Simulation summary

| formula | space group | case | functional | remark | result |
|---|---|---|---|---|---|
| diamond-structure Ge (Fd-3m) in which Sb replaces 1.85% of the atoms (N_Sb = 8.1×10²⁰ cm⁻³) | - | periodically repeated neutral dopants, lattice constants fixed at the undoped r2SCAN values, no SOC, L-point conduction band edge | r²SCAN | the same calculation in HSE06 missed its lab check; the sampled k-points may miss some valleys | E_F − E_V 0.871 eV; upward shift of the absorption onset energy 0.512 eV; electron optical mass 0.176 mₑ; intraband plasma frequency 2.52 eV |
| amorphous InGaZnO4 | - | Ga atom (bonded to 6 O; to 5 O without the defect; 2.63 Å from the defect) at interstitial H (charge -1; as a hydroxyl; nearest metals Zn at 2.5 Å, Ga at 2.6 Å, Ga at 2.6 Å, Zn at 2.7 Å and In at 3.0 Å) | HSE06 on r²SCAN geometries | such values missed their lab check; a learned potential made the glass; it may ionize in a larger cell; metals trap two of the electrons, and in HSE06 such forms are almost never as stable as charge +1; includes a lasting rearrangement of the glass | ⁷¹Ga quadrupolar coupling constant C_Q 16.9 MHz |
| otherwise H-terminated GaN(0001) under +1.5% in-plane strain | - | reaction NH3(g) + CH3* → NH2* + CH4(g) (exchange with a surface group; the molecule's H atom bonds to the surface group's C atom, and the rest of the molecule stays on the surface) at a surface Ga atom, 0.75 ML H coverage, H on an adjacent Ga, 1.08 nm² surface cell | RPBE//r²SCAN+rVV10 | not checked against measurements | precursor-state adsorption energy before reaction (negative = bound) -1.13 eV; E(separated products) − E(separated reactants) -0.54 eV; product-complex energy relative to the separated reactants (products adsorbed, not yet desorbed) -0.04 eV; E_des of the gaseous product -0.50 eV |
| adsorbate-free, TiO2-terminated (001) slab of tetragonal SrTiO3 | - | etch step CF4(g) → CF2 (on 1 O) + 2 F (each on 1 Ti) (CF4 breaking its C-F bond), 1.21 nm² surface cell | transition-state theory on ωB97M-V//r²SCAN+rVV10 | not checked against measurements | log10 of the rate in s⁻¹ at which a free site reacts over the barrier with the gas at 1 Torr, 25 °C -31.2; log10 of the rate in s⁻¹ at which a free site reacts over the barrier with the gas at 1 Torr, 250 °C -17.1; log10 of the rate in s⁻¹ at which a free site reacts over the barrier with the gas at 1 Torr, 600 °C -9.3; log10 of the rate constant (s⁻¹) from the adsorbed state at 25 °C -25.8; log10 of the rate constant (s⁻¹) from the adsorbed state at 250 °C -9.7; log10 of the rate constant (s⁻¹) from the adsorbed state at 600 °C -1.1 |
| Ti5Ge3 | P63/mcm | r2SCAN structure | r²SCAN+SOC | - | Fermi velocity averaged over the Fermi surface 2.71 ×10⁵ m/s |
| initially bare Cu(100), after adsorbing 3.9 Br per nm² | - | removal of one surface atom as CuBr2(g), 1.01 nm² cell | r²SCAN+rVV10 | not checked against measurements; an upper bound | ΔE_rem (minimum over sites found, any ligands supplied by the surface) 5.47 eV |
| cubic magnesium oxide (MgO) | #225 | P in an interstitial position, charge state +3, free-carrier scattering neglected | PBEsol (partly with r²SCAN force constants) + T-matrix and Boltzmann transport | the same calculation in r2SCAN missed its lab check on dopants that give free carriers; the defect's scattering is probably a little low | n_defect for a 10% reduction in κ_L at 300 K 1e+19 cm⁻³; n_defect for a 50% reduction in κ_L at 300 K 1.3e+20 cm⁻³ |
| bare Co(0001) slab | - | full inhibitor layer of ethanol (bound by EtOH → C2H5O* + ½ H2), 1.47 nm² supercell, coverage of 5.4 molecules/nm² | r²SCAN+rVV10 | this method missed its lab check on layers' densities and losses | mean ΔE_rxn per molecule -0.95 eV; reaction energy for refilling the vacancy left by the most weakly bound molecule -0.67 eV |
| gas-phase reaction Hf(CH3O)3Cp + HOSiH2OSiH2OH → Hf(OSiH2OSiH2OH)(CH3O)3 + CpH | - | second reactant: a molecular model of a pair of neighbouring silanols; surface modeled: silica | ωB97M-V//ωB97X-D3(BJ) | another of the model's groups binds in the highest saddle, which may lie too low | Eckart tunneling coefficient of the highest-lying transition state at 100 °C 1; Eckart tunneling coefficient of the highest-lying transition state at 200 °C 1; Eckart tunneling coefficient of the highest-lying transition state at 300 °C 1; Eckart tunneling coefficient of the highest-lying transition state at 400 °C 1 |
| anatase TiO2 supercell of 16 formula units with 2 Ti replaced by B and 1 O vacancy | - | stress-free P-1 cell, most stable atomic arrangement found, axes from the ideal anatase unit cell (a ≤ b) | LDA | the same calculation in r2SCAN+rVV10 missed its lab check | soft phonon frequency for polarization along a 287 cm⁻¹; b-axis soft-mode frequency 213 cm⁻¹; polar soft-mode frequency ω_SM along c 318 cm⁻¹; ratio of the soft-mode dielectric strength to the ionic permittivity along a 0.18; soft-mode fraction of the ionic dielectric constant along b 0.23; soft-mode fraction of the ionic dielectric constant along c 0.13 |
| aqueous reaction H2O2 + H16Si10 (SMILES [SiH2]1[SiH]2[SiH2][SiH]3[SiH2][SiH]1[SiH2][SiH]([SiH2]2)[SiH2]3) → H2O + H16OSi10 (SMILES O1[SiH2][SiH]2[SiH2][SiH]3[SiH2][SiH]1[SiH2][SiH]([SiH2]2)[SiH2]3) | - | 1 M in pure H2O, no dissociation, no explicit solvent waters | LC-ωPBE-D3(BJ)/SMD//B3LYP-D4 | checked against only a few measurements | Gibbs free energy change for the reaction at 25 °C -452.1 kJ/mol |
| tetragonal TiBaO3 | #99 | substitutional Ga on the Ti site, growth conditions chosen to minimise the dopant's formation energy, chemical potentials of -3.98 eV (Ga) and -8.88 eV (Ti) referenced to the elements | r²SCAN with HSE06 band edges | the perfect host is probably unstable at 0 K; not checked against measurements | formation energy at the VBM for charge state +1 1.42 eV; formation energy at the VBM for charge state -1 1.88 eV; formation energy ΔE_f with the Fermi level at the center of the bandgap 0.23 eV |
| otherwise H-covered Si(001)-2×1 | - | reaction H* + Cl* → HCl(g) (recombinative desorption) at the two atoms of one dimer (Si-H and Ge-Cl), 2.36 nm² cell | r²SCAN+rVV10 | - | zero-point energy correction to the reaction energy to the separated products -0.07 eV |
| gaseous MoO2F⁺ | - | singlet, cation of: fluorodioxomolybdenum | ωB97X-D3(BJ) | - | harmonic frequency 1 of 6 (lowest to highest) 224 cm⁻¹; harmonic frequency 2 of 6 (lowest to highest) 253 cm⁻¹; harmonic frequency 3 of 6 (lowest to highest) 415 cm⁻¹; harmonic frequency 4 of 6 (lowest to highest) 787 cm⁻¹; harmonic frequency 5 of 6 (lowest to highest) 1119 cm⁻¹; harmonic frequency 6 of 6 (lowest to highest) 1165 cm⁻¹ |
| alpha-Al2O3 | #167 | substitutional Mg on the Al site neighboring H in an interstitial position, charge +2, spin 1, about C1 symmetry, nucleus: Al with 6 O at 1.83 to 2.00 Å, 3.26 Å from the atom with the most spin | DD-PBE0 on HSE06 geometries | the isotropic part lacks core polarization | ²⁷Al Fermi contact coupling A_iso -13.1 MHz; axial hyperfine coupling constant b of ²⁷Al with A∥ = a + 2b 0.64 MHz |
| germanium-doped Hf0.5Zr0.5O2, monoclinic P21/c polymorph, 6.25% cation-site doping | - | epitaxially strained to the (111) plane of the polar phase at -2% biaxial strain, in its own lowest-energy orientation, single Hf15Zr15Ge2O64 SQS | r²SCAN | not checked against measurements; the monoclinic phase is strongly distorted | pseudocubic lattice parameter, shortest axis 5.048 angstrom; intermediate pseudo-cubic cell parameter 5.151 angstrom; longest pseudocubic lattice parameter 5.368 angstrom |
| the gas-phase dissociative electron attachment e⁻ + PH2F → PHF⁻ + H | - | - | CCSD(T)//ωB97X-D3(BJ) | not checked against measurements | thermodynamic threshold (T = 0 K) 2.29 eV |
| amorphous mixed oxide of indium, gallium and zinc in the atomic proportions 10:1:1 | - | In atom (with a share of the trapped electrons; neighbours O at 2.09, 2.15, 2.34 and 2.37 Å; nearest metal Zn at 3.14 Å; 1.75 Å from the defect) at an O vacancy (charge 0; the missing O was bonded to 2 In and 1 Zn; nearest metals In at 1.7 Å, In at 1.9 Å, Zn at 2.1 Å, In at 3.4 Å and In at 3.5 Å) | HSE06 ΔSCF on r²SCAN geometries | not checked against measurements; a learned potential made the glass; it may ionize in a larger cell | XPS chemical shift ΔE_b of the In 3d level relative to its mean in the defect-free film -0.92 eV |
| S substituting for Si at the coincidence interface of Si-terminated CoSi2(111) with N-terminated wurtzite AlN(000-1) | - | substituting for Si 1.9 Å from the interface plane, one solute atom per 1.10 nm², matched at 9:13 surface cells, rotated by 13.9°, AlN strained by 0.7% and 0.7% | r²SCAN | not checked against measurements; an idealized interface, with no sites tried inside the AlN; the solute relaxes over 1 Å off that site | impurity segregation energy with respect to a substitutional lattice site in bulk CoSi2 (negative if bound) -0.29 eV |
| amorphous mixed oxide of indium, gallium and zinc in the atomic proportions 1:1:4 | - | O atom (of a hydroxyl; neighbours Zn at 1.98 Å (which has 5 O), Zn at 1.99 Å (4 O); H at 0.973 Å; 0.97 Å from the defect) at interstitial H (charge -1; as a hydroxyl; nearest metals Zn at 2.2 Å, Zn at 2.4 Å, Zn at 2.4 Å, Ga at 2.6 Å and In at 2.9 Å) | HSE06 on r²SCAN geometries | such values missed their lab check; a learned potential made the glass; it may ionize in a larger cell; metals trap two of the electrons, and in HSE06 such forms are almost never as stable as charge +1 | ¹⁷O quadrupole coupling constant (C_Q) -5.67 MHz; η_Q 0.75 |
| reaction CO(g) + e⁻ → C⁺(g) + O⁻(g) + e⁻ | - | - | ωB97M-V//ωB97X-D3(BJ) | not checked against measurements | thermodynamic threshold (T = 0 K) 20.96 eV |
| intermediate minimum on the potential energy surface for the gas-phase ligand exchange IrF6 + BH3 → IrHF5 + BH2F | - | quartet, whose only reacting bonds are the old Ir-F and the new B-F | ωB97X-D3(BJ) | - | r(B–F) for the bond made in the reaction 1.56 angstrom; B–F Mayer BO (bond made in the reaction) 0.63 |
| (0001) surface of ruthenium carrying 4.0 Cl per nm² on the terrace | - | etch step *RuCl2 + *Cl → RuCl3(g) (the Ru is an adatom, and takes Cl from the terrace), 1.01 nm² surface cell | r²SCAN+rVV10 | not checked against measurements; a structure isn't fully relaxed | E(adsorbed product, lowest form found) − E(reactant state) 0.98 eV |
| gas-phase fragmentation of the rearranged Ru(O)H2⁺ cation to O⁺ and neutral RuH2 | - | - | ωB97M-V//ωB97X-D3(BJ) | not checked against measurements | reaction energy for dissociation at 0 K 10.77 eV |
| threefold-coordinated In atom (two P neighbors, one O neighbor, one dangling bond) near the HfO2/In-terminated InP(001) interface | - | 0.9 Å into the InP from interface 2, the lower cation-terminated (001) face of InP against HfO2, total charge 0, reaction: In• + H2 → In-H + H | RPBE | one path at one site in one model; the released atom ends up bonded, not free; not checked against measurements | apparent reaction barrier measured from the isolated neutral dangling bond and gaseous H2 2.10 eV; formation energy of the final state from the neutral dangling bond and gas-phase H2 1.71 eV; reaction energy from isolated reactants to isolated products 2.34 eV |
| an isolated pair of neutral La and W atoms | - | lowest electronic state found, relative to the separate atoms | scalar-relativistic MP2 | not checked against measurements; lacks spin-orbit coupling, which matters here; less sure, as one determinant describes the pair poorly | interaction energy at a separation of 2.2 Å -3.677 eV |
| SiF3I* → SiF2I* + F* on the Si-terminated CoSi2(111) surface | - | - | RPBE//rev-vdW-DF2 | not checked against measurements | ΔE_r (each adsorbed species calculated separately) -0.22 eV |
| wurtzite ZnO with Mg on 66.7% of the cation sites | - | (0001) film at +1% biaxial strain, one quasi-random Mg32Zn16O48 cell, uniform polarization reversal through the layered hexagonal structure | r²SCAN+rVV10 | this method missed its lab check; real films switch at far lower fields | intrinsic E_c from the steepest slope of the path (forward) 12.7 MV/cm; intrinsic coercive field from the maximum slope of the switching path, backward 12.7 MV/cm |
| rutile MgF2 | P42/mnm | Ta on Mg's site | r²SCAN with HSE06 band edges | an unsure finite-size correction; such peaks were too low in GaN | emission peak energy for radiative hole capture in charge state +1 3.38 eV |
| interstitial hydrogen in amorphous In2O3 | - | mean over sites, Fermi level at the conduction band minimum, against ½H2 | r²SCAN | a learned potential made the glass; not checked against measurements | energy of formation for charge state +1 -1.49 eV; defect formation energy ΔE_f(q = -1) with q = -1 limited to hydride geometries 1.64 eV |
| diamond-structure Ge (Fd-3m) in which Bi replaces 1.56% of the atoms (N_Bi = 6.8×10²⁰ cm⁻³) | - | periodically repeated neutral dopants, lattice constants fixed at the undoped r2SCAN values, no SOC, L-point conduction band edge | HSE06 on r²SCAN geometries | not checked against measurements; the sampled k-points may miss some valleys | height of the Fermi level above the conduction band bottom 0.399 eV |
| substrate-free 1L h-BN with one adsorbed Sc atom | - | - | dielectric-dependent range-separated hybrid r²SCAN | the electrons may not be bound; such values missed their lab check | acceptor ionization energy (0/−) 6.69 eV; (0/-1) transition level referenced to vacuum -1.16 eV |